DFT results

## magnesium copper zinc selenide MgCuZn2Se4 [I-42m]
r²SCAN+D3(BJ) results
DOS within ~0.4 eV of EF: 0.568 states/eV per atom